Computed values

According to r2SCAN+rVV10, the reaction MoCl5 → MoCl4* + Cl* on bare cubic TaN(100), distorted (1.54 nm² cell) (remark: this method missed its lab check on barriers; from a constrained structure, not a true saddle; includes a rearrangement of the surface; the ideal slab's distortion is peculiar to this cell) has an activation barrier (from the adsorbed state) of 0.86 eV. At the transition-state theory on rev-vdW-DF2//r2SCAN+rVV10 level, hydridodimethylaluminium adsorbed on a full inhibitor layer of (dimethylamino)trimethylsilane (bound by SiMe3(NMe2) + H* → SiC3H9* + C2H7N; 2.8 per nm²), less one molecule per cell, on a-SiO2 with an OH site density of 4.1 sites/nm² (1.45 nm² supercell) (remark: not checked against measurements; one patch of a glass that a learned potential made; the slab has a lower form; with estimated vibrations) shows a Arrhenius activation energy of molecular desorption (250 °C) of 0.78 eV, a log10 of the rate constant of molecular desorption in s⁻¹ (150 °C) of 9.7, a log10 of the rate constant of molecular desorption in s⁻¹ (250 °C) of 11.4 and a log10 of the rate constant of molecular desorption in s⁻¹ (350 °C) of 12.6. According to transition-state theory on r2SCAN+rVV10, tetraisopropoxohafnium adsorbed on a full inhibitor layer of (dimethylamino)trimethylsilane (bound by SiMe3(NMe2) + H* → SiC3H9* + C2H7N; 2.5 per nm²), less one molecule per cell, on amorphous HfO2 with 6.7 OH per nm² (1.19 nm² cell, gas at 10 Pa) (remark: not checked against measurements; one patch of a glass that a learned potential made; with estimated vibrations) has a log10 of the equilibrium fractional coverage by the intact molecule, ignoring reactions (250 °C) of -5.0. According to rev-vdW-DF2//r2SCAN+rVV10, the reaction Ru(tmm)(CO)3 → Ru(CO)3* + tmm* (Ru(tmm)(CO)3 = tricarbonyl(trimethylenemethane)ruthenium) on W(110) + (2×1)-O(3-fold hollow) at θ = 1/2 (1.13 nm² supercell) (remark: not checked against measurements) has a reaction energy (from the separated reactants to the adsorbed products, with the surface annealed) of -1.96 eV. At the transition-state theory on rev-vdW-DF2//r2SCAN+rVV10 level, the reaction Hf(NMe2)4 → C8H23HfN4* + H* (by C-H scission, on the surface's metal atoms; Hf(NMe2)4 = tetrakis(dimethylamido)hafnium) on bare β-Mo2N(001) (supercell area 1.44 nm², p_gas = 10 Pa) (remark: this method missed its lab check on sticking probabilities; its electronic state is in doubt; r2SCAN+rVV10's magnetism here may be an artefact; the slab has a lower form) shows a Arrhenius activation energy of the reaction from the adsorbed state (250 °C) of 0.47 eV, a log10 of the rate constant of the reaction from the adsorbed state in s⁻¹ (250 °C) of 8.2, a log10 of the reverse rate constant in s⁻¹ (250 °C) of 5.1 and a log10 of the reaction probability per collision (250 °C) of 0.0. At the transition-state theory on rev-vdW-DF2//r2SCAN+rVV10 level, the reaction [C5H4N]* + Mo(CO)6 → [C5H4N]Mo(CO)5* + CO at a full inhibitor layer of pyridine (bound by pyridine → C5H4N* + ½ H2; 4.5 per nm²) on clean (100) surface of TiN (supercell area 1.78 nm², p_gas = 10 Pa) (remark: not checked against measurements; from a constrained structure, not a true saddle; its electronic state is in doubt; with estimated vibrations) shows a log10 of the rate constant of the reaction from the adsorbed state in s⁻¹ (250 °C) of -42.8. According to HSE06-D3(BJ)//r2SCAN+rVV10, an inhibitor layer of ethanol (bound by EtOH + OH* → C2H5O* + H2O) on wurtzite CoO(0001) with 5.7 bridging OH per nm² (a model of cobalt's native oxide) (1.40 nm² cell) (remark: r2SCAN+rVV10 missed its lab check on layers' densities and losses) has a reaction energy per added molecule (from 0 to 0.7 per nm²) of -0.12 eV. According to r2SCAN+rVV10, the reaction N-H* + Ru(C6H6)(chd) → N-Ru(C6H6)(chd·H)* (Ru(C6H6)(chd) = (benzene)(1,3-cyclohexadiene)ruthenium) on β-Si3N4(0001) with 6.0 OH/nm² and 6.0 NH/nm² (1.50 nm² supercell) (remark: other bonds change too; the path runs on past a lower product; the slab has a lower form) has a length of the new H-C bond in the product of 1.09 Å and a length of the new Ru-N bond in the product of 2.45 Å. At the optB88-vdW//r2SCAN+rVV10 level, the reaction CoCp2 → Co(C5H5)* + C5H5* (CoCp2 = bis(cyclopentadienyl)cobalt) at a full inhibitor layer of acetic acid (bound by AcOH → C2H3O2* + ½ H2; 6.8 per nm²), less one molecule per cell, on bare Co(0001) slab (1.47 nm² supercell) (remark: not checked against measurements; a structure isn't fully relaxed; from a constrained structure, not a true saddle; its electronic state is in doubt; the inhibitors move aside, over an unknown barrier) shows an activation barrier (from the adsorbed state) of 4.29 eV. At the transition-state theory on r2SCAN+rVV10 level, the reaction [C4H10O3Si]H* + RuO4 → [C4H10O3Si]ORuO2(OH)* at a full inhibitor layer of butyltrihydroxysilane (bound by Si(nBu)(OH)3 → SiC4H11O3* + ½ H2; 5.4 per nm²) on bare Cu(111) slab (supercell area 1.48 nm², p_gas = 10 Pa) (remark: not checked against measurements; the reference layer relaxed to a lower form; with estimated vibrations) shows a Arrhenius activation energy of the reaction from the adsorbed state (250 °C) of 1.22 eV, a log10 of the prefactor of the reaction from the adsorbed state in s⁻¹ (250 °C) of 11.6, a log10 of the rate constant of the reaction from the adsorbed state in s⁻¹ (250 °C) of -0.2, a log10 of the reverse rate constant in s⁻¹ (250 °C) of -4.1 and a log10 of the reaction probability per collision (250 °C) of -11.1. At the transition-state theory on r2SCAN+rVV10 level, bis(ethylcyclopentadienyl)ruthenium adsorbed on a full inhibitor layer of aniline (bound by aniline → C6H6N* + H*; 2.7 per nm²), less one molecule per cell, on clean, unfunctionalized surface of amorphous Al2O3 (supercell area 1.11 nm², p_gas = 10 Pa) (remark: not checked against measurements; crowded by its periodic images; one patch of a glass that a learned potential made; with estimated vibrations) shows a log10 of the equilibrium fractional coverage by the intact molecule, ignoring reactions (250 °C) of -2.7. At the transition-state theory on r2SCAN+rVV10 level, MoCl5 adsorbed on a full inhibitor layer of 1-hexene (bound by BuCHCH2 → BuCHCH2*; 3.3 per nm²), less one molecule per cell, on bare Mo(110) slab (1.54 nm² supercell) (remark: not checked against measurements; the inhibitors move aside, over an unknown barrier; with estimated vibrations) shows a Arrhenius activation energy of molecular desorption (400 °C) of 6.29 eV, a log10 of the prefactor of molecular desorption in s⁻¹ (400 °C) of 18.1, a log10 of the rate constant of molecular desorption in s⁻¹ (250 °C) of -42.6, a log10 of the rate constant of molecular desorption in s⁻¹ (400 °C) of -29.1 and a log10 of the rate constant of molecular desorption in s⁻¹ (550 °C) of -20.5. At the transition-state theory on optB88-vdW//r2SCAN+rVV10 level, the reaction C6H17N2Si* → CH2* + C5H15N2Si* at a full inhibitor layer of bis(dimethylamino)dimethylsilane (bound by SiMe2(NMe2)2 → SiC6H17N2* + ½ H2; 1.9 per nm²) on bare Ru(0001) (1.57 nm² cell) (remark: r2SCAN+rVV10 missed its lab check on layers' densities and losses; with estimated vibrations) shows a Arrhenius activation energy of the forward reaction (250 °C) of 0.33 eV, a log10 of the rate constant of the forward reaction in s⁻¹ (250 °C) of 9.6 and a log10 of the forward rate per site in s⁻¹, ignoring the reverse reaction (250 °C) of 9.6. According to transition-state theory on optB88-vdW//r2SCAN+rVV10, the reaction O-H* + MoCl5 → O-MoCl4* + HCl at a full inhibitor layer of (dimethylamino)trimethylsilane (bound by SiMe3(NMe2) + H* → SiC3H9* + C2H7N; 2.7 per nm²), less one molecule per cell, on amorphous MoO3 slab with a surface OH density of 4.1 per nm², modeling the native oxide on molybdenum (supercell area 1.46 nm², p_gas = 10 Pa) (remark: not checked against measurements; from a constrained structure, not a true saddle; one patch of a glass that a learned potential made; the products lie above the transition state; with estimated vibrations) has a Arrhenius activation energy of the reaction from the adsorbed state (400 °C) of 0.66 eV, a log10 of the rate constant of the reaction from the adsorbed state in s⁻¹ (400 °C) of 8.2 and a log10 of the reaction probability per collision (400 °C) of -0.4. According to transition-state theory on optB88-vdW//r2SCAN+rVV10, the reaction O-H* + Ru(EtCp)2 → O-Ru(EtCp)* + EtCpH (Ru(EtCp)2 = bis(ethylcyclopentadienyl)ruthenium) at a full inhibitor layer of butylphosphonic acid (bound by BuPO3H2 + OH* → PC4H10O3* + H2O; 3.8 per nm²), less one molecule per cell, on non-crystalline RuO2 skin on Ru(0001) carrying 3.8 OH groups per nm² (native oxide of ruthenium, modelled) (supercell area 1.57 nm², p_gas = 10 Pa) (remark: not checked against measurements; from a constrained structure, not a true saddle; its electronic state is in doubt; one patch of a glass that a learned potential made; the final products' energy is unknown; the reference layer relaxed to a lower form; with estimated vibrations) has a log10 of the net rate per site in s⁻¹, ignoring competing reactions (150 °C) of -50.6, a log10 of the net rate per site in s⁻¹, ignoring competing reactions (250 °C) of -41.2 and a log10 of the net rate per site in s⁻¹, ignoring competing reactions (350 °C) of -34.8. According to transition-state theory on rev-vdW-DF2//r2SCAN+rVV10, the reaction [C2H5O]* + MoCl5 → Cl* + [C2H5O]MoCl4* at a full inhibitor layer of ethanol (bound by EtOH → C2H5O* + H*; 5.1 per nm²), less one molecule per cell, on bare C54-TiSi2(001) (1.57 nm² cell, gas at 10 Pa) (remark: not checked against measurements; from a constrained structure, not a true saddle; the slab has a lower form; with estimated vibrations) has a log10 of the rate constant of the reaction from the adsorbed state in s⁻¹ (400 °C) of 4.3. According to transition-state theory on r2SCAN+rVV10, the reaction O-H* + Ru(EtCp)2 → O-Ru(EtCp)* + EtCpH (Ru(EtCp)2 = bis(ethylcyclopentadienyl)ruthenium) at a full inhibitor layer of aniline (bound by aniline + OH* → C6H6N* + H2O; 3.3 per nm²), less one molecule per cell, on hydroxylated hexagonal La2O3(0001), with 10.0 OH per nm² (1.20 nm² cell, gas at 10 Pa) (remark: not checked against measurements; other bonds change too; the slab has a lower form; the surface has many forms, and lower ones may exist; with estimated vibrations) has a log10 of the net rate per site in s⁻¹, ignoring competing reactions (150 °C) of -22.5, a log10 of the net rate per site in s⁻¹, ignoring competing reactions (250 °C) of -18.5 and a log10 of the net rate per site in s⁻¹, ignoring competing reactions (350 °C) of -15.8. According to ωB97M-V//r2SCAN+rVV10, H2 adsorbed on a full inhibitor layer of butylphosphonic acid (bound by BuPO3H2 + OH* → PC4H10O3* + H2O; 1.4 per nm²) on model native oxide of W: a-WO3, 4.1 OH nm⁻² (1.46 nm² supercell) (remark: r2SCAN+rVV10 missed its lab check on layers' densities and losses; one patch of a glass that a learned potential made) has a molecular adsorption energy (negative if bound) of -0.12 eV. According to r2SCAN+rVV10, the reaction Ge-H* + MoO2Cl2 → Ge-Cl* + MoHO2Cl on H-terminated Ge(100)-(2×1), one H per surface dimer atom (1.28 nm² supercell) (remark: not checked against measurements) has a reaction energy (from the separated reactants to the adsorbed products) of 0.18 eV, a reaction energy (from the separated reactants to the separated products) of 0.69 eV and a desorption energy of the gaseous product of 0.51 eV. At the transition-state theory on rev-vdW-DF2//r2SCAN+rVV10 level, the reaction O-H* + Ru(tmm)(CO)3 → O-Ru(CO)3(tmm·H)* (Ru(tmm)(CO)3 = tricarbonyl(trimethylenemethane)ruthenium) at a full inhibitor layer of (dimethylamino)trimethylsilane (bound by SiMe3(NMe2) + H* → SiC3H9* + C2H7N; 3.4 per nm²), less one molecule per cell, on OH- and H-passivated Si(100)-(2×1) with one of each on every dimer and the OH groups lined up on a single side of the row (supercell area 1.18 nm², p_gas = 10 Pa) (remark: not checked against measurements; with estimated vibrations) shows a log10 of the rate constant of the reaction from the adsorbed state in s⁻¹ (250 °C) of -2.9. At the r2SCAN+rVV10 level, the reaction MoF6 → MoF5* + F* (opening one of the surface's Si-Ge bonds) on Si0.5Ge0.5(100)-2×1 surface with one hydrogen atom bonded to each end of every dimer (1.22 nm² supercell) (remark: this method missed its lab check on barriers; a spin crossing wasn't calculated; an electron probably moves on adsorption; from a constrained structure, not a true saddle; its electronic state is in doubt; one random arrangement of the alloy; the path was followed in a higher electronic state) shows an activation barrier (from the adsorbed state) of 0.78 eV.